NaGe2N3 (Cmc21); r2SCAN+rVV10; volume: 12.1 Å3/atom